## reaction Ru(dmbd)(CO)3(g) + 6 (CH3)2NNH2(g) → Ru(s) + 6 CH3NCH2(g) + 6 HCN(g) + 3 CO(g) + 11 H2(g), dmbd: 2,3-dimethylbutadiene
CCSD(T) with measured sublimation enthalpies results
ΔH_298K for the reaction: 9.40 eV

## the reaction MoBr4(g) + SiH4(g) → Mo(s) + SiBr4(g) + 2 H2(g)
ωB97M-V with measured sublimation enthalpies results
remark: this method missed its lab check
ΔH_298K for the reaction: -3.28 eV

## reaction Ir(MeCp)(chd)(g) + 9/2 H2(g) → Ir(s) + 6 C2H4(g), chd: 1,3-cyclohexadiene
ωB97M(2) with measured sublimation enthalpies results
remark: the same calculation in ωB97M-V missed its lab check
ΔH_298K for the reaction: 1.84 eV

## reaction Rh(CH2CHCH2)(CO)2(g) + 3 O3(g) → Rh(s) + 5/6 CH3CHCH2(g) + 5/2 CO2(g) + 3 O2(g)
CCSD(T) with measured sublimation enthalpies results
ΔH_298K for the reaction: -12.39 eV